DFT results

PET-MAD-S 1.6 (machine-learned potential) predicts that CaAuZn2Ga (space group Fmm2) has a shear modulus (Hill average) of 17.92 GPa, a Young's modulus (Hill average) of 49.62 GPa, a Poisson's ratio (Hill average) of 0.385, a longitudinal speed of sound in a polycrystal of 3.583 km/s, a transverse speed of sound in a polycrystal of 1.551 km/s and an elastic Debye temperature of 193.8 K.
r²SCAN+rVV10 predicts that a molybdenum atom occupying a tungsten lattice site (site 1 of 4) in ordered WS0.25Te1.75 (space group P1) (sublattice concentration 1/8) has a lattice constant a of 3.489 Å, a lattice constant b of 6.039 Å, a lattice constant c of 14.56 Å, a mean distance from the doped site to its 6 nearest neighbours of 2.671 Å and a change in volume per atom of 0.018 %.
vdW-DF3-opt1 gives a (101) slab of Ba3Y2O6 (space group I4/mmm) (film thickness 4.3 Å) an electron affinity of 1.8 eV.
r²SCAN+rVV10 gives a (101) slab of V4Fe5Al (space group P4/mmm) (film thickness 11.1 Å) (remark: doubtful: it includes the strain energy of another functional's geometry) a surface energy of 3.2 J/m2.
WC gives a (100) slab of CaCuAl (space group Pnma) (film thickness 7.0 Å) (remark: doubtful) a density of states within about 0.2 eV of the Fermi level of 0.447 states/eV per atom.
LDA gives a (110) slab of half-Heusler NiMnSb (film thickness 4.1 Å) a density of states within about 0.2 eV of the Fermi level of 0.562 states/eV per atom, a spin polarisation near the Fermi level of 84.10 % and a largest spin moment on one atom of 3.828 μB.
HSE06 gives a (001) slab of CaPt4Ge2 (space group P4_2/mnm) (film thickness 5.9 Å) a calculated band gap of 0.0 eV.
HSEsol predicts that a (111) slab of Ni2As (space group Fm-3m) (film thickness 6.2 Å) has a calculated band gap of 0.0 eV.
r2SCAN predicts that the (001) surface of V4AgTe8 (space group F-43m) (10.9 Å film) has a surface energy of 0.3 J/m2.
PET-OMat-S (machine-learned potential) predicts that a neutral Al-on-Ga antisite in Ti2Mn2Rh2GaAl (space group P-4m2) (32-atom cell, from the pure elements) has a formation energy of -0.4 eV.
rVV10 predicts that a nanosheet of CrPS3Te (space group C2/m) (layer number N = 1) has an ionization potential of 5.8 eV.
HSE06 predicts that an antimony atom occupying a phosphorus lattice site (site 3 of 3) in In5AlP3As3 (space group P1) (sublattice concentration 1/6) has a calculated widest gap near the Fermi level of 0.951 eV and a calculated gap between filled and empty levels of 0.951 eV.